Simulation summary

At the HSE06 level, monoclinic Au2MgO4Pt (P2/m) shows a calculated E_g (direct) of 1.49 eV, a bandgap calculated with spin–orbit coupling (SOC) of 0.75 eV and a calculated lowest direct bandgap including spin-orbit interaction of 1.47 eV.